Computed values

crystal & symmetry & system & method & remark & result \\
\hline
zinc-blende gallium arsenide & F-43m & defect pair of substitutional O on the As site and substitutional Cu on the Ga site, charge -1, atom: Cu with 3 As at 2.30 Å, part of the defect & PBEsol ΔSCF on r2SCAN geometries & such values missed their lab check, which had only other elements; one k-point can split like atoms by about 0.3 eV & Cu 2p BE shift referenced to the copper-on-gallium defect with charge -2 0.32 eV \\
copper(I) oxide (Cu2O) & Pn-3m & defect pair of a missing O atom and substitutional Zn on the Cu site, charge -1, atom: Cu with 1 O at 1.94 Å, 2 Cu at 2.34 to 2.38 Å and 1 Zn at 2.58 Å, 1.5 Å from the defect & HSE06 ΔSCF on r2SCAN geometries & such values missed their lab check, which had only other elements; less sure, as charge may have moved towards the hole & binding-energy shift of the Cu 2p photoemission peak from its position in the defect-free material -0.80 eV \\